Calculated properties

Within r²SCAN, CoNi₂Si₆ (space group Immm) (-1.5% biaxial strain in the (001) plane) is found to have an electronic density of states near the Fermi level (within about 0.2 eV) of 0.119 states/eV per atom. MnRh₆Co (space group P6̄m2) (-3.6% uniaxial strain along [1-100]) was studied in PBE, where its electronic density of states near the Fermi level (within about 0.2 eV) equals 1.408 states/eV per atom, its degree of spin polarisation around E_F equals -21.11 %, its maximum local spin moment equals 2.972 μ_B, its total energy per atom referenced to zero strain equals 18.19 meV/atom and its σ_uniaxial (tensile > 0) equals -12.01 GPa. Within PBEsol, NaBaNbBiO6 (space group F-43m) (at 8 GPa) is found to have an electronic density of states near the Fermi level (within about 0.2 eV) of 0.170 states/eV per atom. Within LDA, TiSi (space group Cmmm) (started as Amm2) is found to have an electronic density of states near the Fermi level (within about 0.2 eV) of 0.548 states/eV per atom and an E − E(Pnma) of 228.7 meV/atom. MoAg (space group Cmmm) was studied in PBE, where its electronic density of states near the Fermi level (within about 0.2 eV) equals 0.659 states/eV per atom and its average Fermi velocity equals 5.891 10⁵ m/s. Ba₂Si₃Ge (space group Imm2) was studied in LDA+SOC, where its electronic density of states near the Fermi level (within about 0.2 eV) equals 0.320 states/eV per atom. IrPtSi₂ (space group P2₁/m) (-1% biaxial strain in the (010) plane) was studied in LDA, where its electronic density of states near the Fermi level (within about 0.2 eV) equals 0.136 states/eV per atom, its total energy per atom referenced to zero strain equals 3.413 meV/atom and its average in-plane stress (tensile positive) equals -3.919 GPa. Within TPSS, gamma-TiH (space group P4₂/mmc) (+2.4% biaxial strain in the (001) plane, other dimensions held) is found to have an electronic density of states near the Fermi level (within about 0.2 eV) of 0.567 states/eV per atom and an average Fermi velocity of 2.556 10⁵ m/s. HfZrAs₃Se (space group P4mm) was studied in r²SCAN, where its electronic density of states near the Fermi level (within about 0.2 eV) equals 0.167 states/eV per atom. TaSbSe₅ (space group I4mm) was studied in PBE, where its electronic density of states near the Fermi level (within about 0.2 eV) equals 0.458 states/eV per atom. W2MoCrN4 (space group Cm) (+1.5% biaxial strain in the (100) plane) was studied in PBEsol (remark: doubtful), where its electronic density of states near the Fermi level (within about 0.2 eV) equals 0.504 states/eV per atom. Within LAK, In₂Sb₂SeTe₅ (space group Cm) (remark: doubtful) is found to have an electronic density of states near the Fermi level (within about 0.2 eV) of 0.095 states/eV per atom.